{"formula": "In1 Sb1 Se5 Sr2", "sg": "Cmc2_1", "xc": "r2SCAN+rVV10 shifted to the HSE06 gap", "calculated onset energy in excess of the band gap Eg [eV]": 0.65, "direct absorption onset at α = 10 μm⁻¹ [eV]": 2.55, "direct-transition absorption coefficient α(589 nm) [per μm]": 0.74, "ideal solar conversion efficiency of a 0.5 micron thick PV cell without phonon-assisted absorption [%]": 14.1}
{"formula": "Ba1 Mn2 O14 P4", "sg": "P-1", "xc": "r2SCAN+U", "elastic tensor component C45 [GPa]": 0.0, "elastic tensor component C46 [GPa]": -2.9, "elastic tensor component C56 [GPa]": -2.1}